HSE06 predicts that a (010)-oriented surface of TiVO4 (P21/m) (thickness t = 9.2 Å) has a calculated band gap Eg of 2.4 eV.

r2SCAN+SOC gives a (100)-oriented surface of TiRu4Ge3 (I4/mmm) (thickness t = 6.4 Å) a calculated band gap Eg of 0.0 eV.

r2SCAN+rVV10 predicts that Pb6Te3SeS2 (Pmmm) has a calculated band gap Eg of 0.4 eV.

HSE06 gives a (010)-oriented surface of SrCuCo2F8 (Cmmm) (thickness t = 7.2 Å) a calculated band gap Eg of 2.2 eV.

r2SCAN+D3(BJ) gives a freestanding sheet of InSb5Te9 (Cm) (2-layer) a calculated band gap Eg of 0.4 eV.

PBEsol gives a (0001)-oriented surface of La3Co3Bi (P63/m) (thickness t = 4.2 Å) a calculated band gap Eg of 0.0 eV.

HISS predicts that a (100)-oriented surface of Mg5LaY2 (I4/mmm) (thickness t = 10.6 Å) has a calculated band gap Eg of 0.0 eV.

HSE06 predicts that a (100)-oriented surface of Ca2SnO4 (calcium orthostannate) (Pbam) (thickness t = 11.5 Å) has a calculated band gap Eg of 3.1 eV. When bulk Ca2SnO4 (Pbam) is measured, the band gap is 5.05 eV.

N12-SX predicts that a (001)-oriented surface of PtSbAs (P213) (thickness t = 9.3 Å) has a calculated band gap Eg of 0.0 eV.

SG4 predicts that a film with its surfaces parallel to the (0001) planes of CaY3 (approximately 11 Å in thickness, {0001}-oriented in the parent hexagonal frame, lanthanum in place of the outermost calcium) has a calculated band gap Eg of 0.0 eV.

HISS gives the (010) surface of GaAl4PAs4 (Cm) (4.0 Å film) a calculated band gap Eg of 3.0 eV.

HSE06 predicts that a film with its surfaces parallel to the (110) planes of Ti3W2Zn (t ≈ 9 Å, outermost Ti atoms replaced with Zr) has a calculated band gap Eg of 0.0 eV.